crystal & method & shortest interatomic distance across the interface [Å] & interfacial dipole [eV] \\
\hline
TiSi₂ (010) (Cmcm) on a tetragonal HfO₂ (001) substrate & r2SCAN+rVV10 & 1.96 & -0.178 \\